| Formula | Space group | Functional | Result |
|---|---|---|---|
| Sr$_{2}$Au$_{4}$Al$_{3}$Ge | P$\bar{4}$m2 | DFT (r2SCAN) | unscreened Drude plasma frequency ħω_p 4.80 eV; lowest bare plasma energy over all polarisations 1.99 eV; lowest plasmon energy 12.03 eV; negative of the ratio of the real to the imaginary part of the permittivity at 633 nm 1.1; absorptance averaged over the solar spectrum in the opaque limit 29 %; luminous transmittance of a 10 nm thick film 31 % |
| YNiCu$_{2}$Ga | Imm2 | DFT (r2SCAN) | unscreened Drude plasma frequency ħω_p 5.53 eV; lowest bare plasma energy over all polarisations 3.86 eV; lowest plasmon energy 13.49 eV; negative of the ratio of the real to the imaginary part of the permittivity at 633 nm 0.67; absorptance averaged over the solar spectrum in the opaque limit 30 %; luminous transmittance of a 10 nm thick film 29 % |
| NbIr$_{3}$In$_{2}$ | P4/mmm | DFT (r2SCAN) | unscreened Drude plasma frequency ħω_p 5.85 eV; lowest bare plasma energy over all polarisations 5.68 eV; lowest plasmon energy 13.08 eV; absorptance averaged over the solar spectrum in the opaque limit 40 %; luminous transmittance of a 10 nm thick film 24 %; width of the energy range where the principal components of Re ε differ in sign 0.00 eV |
| CaLa$_{3}$Si$_{8}$ | P$\bar{4}$m2 | DFT (r2SCAN) | unscreened Drude plasma frequency ħω_p 4.05 eV; lowest bare plasma energy over all polarisations 3.10 eV; lowest plasmon energy 14.67 eV; negative of the ratio of the real to the imaginary part of the permittivity at 633 nm 0.19; absorptance averaged over the solar spectrum in the opaque limit 42 %; luminous transmittance of a 10 nm thick film 28 % |
| La$_{2}$Pt$_{2}$In | P4/mbm | DFT (r2SCAN) | unscreened Drude plasma frequency ħω_p 3.81 eV; lowest bare plasma energy over all polarisations 3.66 eV; lowest plasmon energy 10.66 eV; negative of the ratio of the real to the imaginary part of the permittivity at 633 nm 0.02; absorptance averaged over the solar spectrum in the opaque limit 43 %; luminous transmittance of a 10 nm thick film 34 % |
| LaNiIrGe$_{2}$ | P4/nmm | DFT (r2SCAN) | unscreened Drude plasma frequency ħω_p 3.77 eV; lowest bare plasma energy over all polarisations 2.17 eV; lowest plasmon energy 15.59 eV; absorptance averaged over the solar spectrum in the opaque limit 48 %; luminous transmittance of a 10 nm thick film 26 %; width of the energy range where the principal components of Re ε differ in sign 0.00 eV |
| FePd$_{3}$ | R$\bar{3}$m | DFT (r2SCAN) | unscreened Drude plasma frequency ħω_p 6.20 eV; lowest bare plasma energy over all polarisations 5.07 eV; lowest plasmon energy 7.97 eV; negative of the ratio of the real to the imaginary part of the permittivity at 633 nm 0.43; absorptance averaged over the solar spectrum in the opaque limit 31 %; luminous transmittance of a 10 nm thick film 20 % |
| V6IrPd | Pm-3 | DFT (r2SCAN) | unscreened Drude plasma frequency ħω_p 3.24 eV; lowest plasmon energy 10.66 eV; negative of the ratio of the real to the imaginary part of the permittivity at 633 nm 0.33; absorptance averaged over the solar spectrum in the opaque limit 33 %; luminous transmittance of a 10 nm thick film 13 %; avg. Im ε$_{inter}$ for λ from 800 to 2500 nm 69 |
| LaPdSn2 | P21/m | DFT (r2SCAN) | unscreened Drude plasma frequency ħω_p 3.99 eV; lowest bare plasma energy over all polarisations 3.00 eV; lowest plasmon energy 12.36 eV; absorptance averaged over the solar spectrum in the opaque limit 47 %; luminous transmittance of a 10 nm thick film 27 %; width of the energy range where the principal components of Re ε differ in sign 0.00 eV |
| Y4RhIn | F-43m | DFT (r2SCAN) | unscreened Drude plasma frequency ħω_p 1.14 eV; lowest plasmon energy 12.20 eV; absorptance averaged over the solar spectrum in the opaque limit 44 %; luminous transmittance of a 10 nm thick film 23 %; avg. Im ε$_{inter}$ for λ from 800 to 2500 nm 40 |
| Co$_{3}$FeN$_{4}$ | I$\bar{4}$2m | DFT (r2SCAN) | unscreened Drude plasma frequency ħω_p 3.92 eV; lowest bare plasma energy over all polarisations 3.53 eV; lowest plasmon energy 10.10 eV; negative of the ratio of the real to the imaginary part of the permittivity at 633 nm 0.45; absorptance averaged over the solar spectrum in the opaque limit 31 %; luminous transmittance of a 10 nm thick film 19 % |
| Ba$_{2}$In$_{3}$Ga$_{4}$Ge | P$\bar{4}$m2 | DFT (r2SCAN) | unscreened Drude plasma frequency ħω_p 4.79 eV; lowest bare plasma energy over all polarisations 1.99 eV; lowest plasmon energy 11.32 eV; negative of the ratio of the real to the imaginary part of the permittivity at 633 nm 0.06; absorptance averaged over the solar spectrum in the opaque limit 38 %; luminous transmittance of a 10 nm thick film 19 % |